Simulation summary

Compound; Symmetry; System; Method; Remark; Result
trigonal MgZr2Ta3C6; P-3m1; -; DFT (r2SCAN); -; ΔE_f -0.64 eV/atom
LaLuO3; Cm; (110) surface; DFT (r2SCAN); a learned potential puts a cut that couldn't be used 0.16 J/m² lower; "EA (semi-local DFT) 1.39 eV; ionisation energy I at the semilocal level 5.03 eV"
hexagonal LiVO2; P63/mmc; -; DFT (r2SCAN); -; theoretical band gap E_g 1.03 eV
cubic PtGa; P213; -; DFT (r2SCAN); -; "shear modulus of elasticity 62 GPa; tensile modulus 168 GPa"
monoclinic Zn3Te4; C2/c; -; hybrid DFT (HSE06); -; theoretical smallest direct band-gap energy E_g,dir 2.18 eV
rhombohedral Sc3WRe5; R-3m; (10-11) slab; DFT (r2SCAN); -; surface energy 2.75 J m-2
monoclinic Zr4Ta4N11; C2/m; -; DFT (r2SCAN); -; "crystal density 7.65 g/cc; decomposition energy (negative if stable) 133 meV/atom; E_coh 7.05 eV/atom; DOS at the Fermi level 0.19 per eV per atom"
cubic CaMg7O8; Fm-3m; -; an estimate of Ce³⁺'s light (r2SCAN+U ΔSCF and a learned potential's force constants); -; "estimated Stokes shift for trivalent cerium 0.24 eV; estimated bandwidth of each component of the Ce³⁺ emission doublet at room temperature 215 meV"
monoclinic Na21Sr2O(CN2)11(NH2); Cm; -; r2SCAN+rVV10; -; "crystal density 2.42 g/cc; decomposition energy (negative if stable) 35 meV/atom; E_coh 4.51 eV/atom"
Ca2Sb2O7; Imma; -; DFT (r2SCAN); -; "shear modulus of elasticity 96 GPa; tensile modulus 240 GPa"
GaSb2; R3m; -; hybrid DFT (HSE06); -; theoretical band gap E_g 0.23 eV
monoclinic Sc3Zr4Ir4Cu3Sn3Sb4; C2; (2 0 -3) slab; DFT (r2SCAN); may be polar; surface energy 1.70 J m-2
orthorhombic MgAl2SiO6; Cmcm; -; DFT (r2SCAN); -; V/N 9.3 Å³ per atom
triclinic HfZr3TiTcSe12; P1; -; r2SCAN+rVV10; -; "crystal density 5.85 g/cc; decomposition energy (negative if stable) 57 meV/atom; E_coh 5.10 eV/atom"
Cd3Si2Se6; P-31c; -; hybrid DFT (HSE06); -; "theoretical smallest direct band-gap energy E_g,dir 1.82 eV; theoretical band gap with SOC 1.58 eV"
orthorhombic Cs2NaVTe4; Fddd; -; r2SCAN+rVV10; -; V/N 42.2 Å³ per atom
chalcopyrite ZnSiSb2; -; -; DFT (r2SCAN); -; ΔE_f -0.03 eV/atom
monoclinic MoSiO2(PO4); C2/c; -; r2SCAN+U+rVV10; -; V/N 12.5 Å³ per atom
tetragonal AgCdBeAlS4; I-4; -; r2SCAN+rVV10; -; bulk modulus K 78 GPa
tetragonal Sc3ZrTiN5; I4mm; -; DFT (PBEsol); -; magnetic moment per atom 0.00 μ_B/atom
La6Ga2Ge; P-62m; -; DFT (r2SCAN); -; V/N 30.8 Å³ per atom
tetragonal Sc8C5F3; P-4m2; -; DFT (PBEsol); -; surface energy for the energetically favored orientation and termination 1.04 J m-2
rhombohedral BeCo2Al6O12; R-3m; -; r2SCAN+U; -; "crystal density 4.19 g/cc; decomposition energy (negative if stable) 28 meV/atom"
rhombohedral Sn2SbTe; R3m; -; r2SCAN+rVV10; -; bulk modulus K 34 GPa